InPt2U [No. 225] | r²SCAN+SOC (remark: not the ground state) | N(E) within ~0.2 eV of EF 1.119 states/eV per atom | maximum local spin moment 1.937 Bohr magnetons | maximum absolute local orbital moment 1.024 Bohr magnetons